First-principles data

At the r²SCAN level, Ag$_{3}$TiS$_{4}$ (I-42m) shows a mean ε2 over 800–2500 nm (interband only, no Drude term) of 6.1.